1. calcite-type ferric borate [R-3c], uniaxially strained by +2% along [0001], zero transverse strain: SevenNet-0 (machine-learned potential) ΔE vs. the undeformed cell 2.212 meV per atom, σ (uniaxial, tension positive) 3.778 GPa
2. Ga2PAs [Cm], +1% biaxial strain parallel to (010): GFN1-xTB (tight binding) ΔE vs. the undeformed cell 1.773 meV per atom, half-trace of the in-plane stress tensor (compression negative) 1.237 GPa
3. zinc tin antimonide (ZnSnSb2) [I-42d], -1.5% strain applied along the [100] axis: vdW-DF-C09 ΔE vs. the undeformed cell 0.763 meV per atom, σ (uniaxial, tension positive) -0.488 GPa
4. C12H16Cl2AuN4O2 [P-1], +0.8% biaxial strain in the (001) plane: rVV10 ΔE vs. the undeformed cell 0.099 meV per atom, half-trace of the in-plane stress tensor (compression negative) 0.183 GPa